{"formula": "argutite (GeO₂)", "case": "Sb_{Ge}-v_{Ge}, charge -2, spin 1/2, about C1 symmetry, nucleus: O with 2 Ge at 1.91 Å, with the most spin", "xc": "r2SCAN on HSE06 geometries", "remark": "in a test radical the isotropic part was over 25% off the all-electron value", "isotropic ¹⁷O hyperfine constant A_iso [MHz]": -103, "¹⁷O dipolar hyperfine coupling T (A∥ = a_iso + 2T) [MHz]": -122}
{"formula": "amorphous phase of InGaZnO₄ (270 K/ps quench)", "case": "O atom (of a hydroxyl; neighbours Zn at 2.06 Å (which has 4 O), In at 2.11 Å (5 O), Zn at 2.26 Å (5 O); H at 0.978 Å; 0.98 Å from the defect) at interstitial H (charge +1; as a hydroxyl; nearest metals Zn at 2.2 Å, Ga at 2.4 Å, Zn at 2.6 Å, Zn at 2.7 Å and In at 2.7 Å), 1 eV smearing, energy calibration from the experimental ZnO peak position", "xc": "LAK with a full core hole on r2SCAN geometries", "remark": "such values missed their lab check; a learned potential made the glass", "O K-edge absorption onset at a cross section of 0.25 Mb [eV]": 533.08, "centroid energy of the O K-edge absorption spectrum between 528 and 548 eV [eV]": 539.37, "location of the 1st of 2 maxima in the O K-edge absorption cross-section [eV]": 537.7, "E_peak (O K-edge XAS, 2nd of 2 peaks) [eV]": 542.1}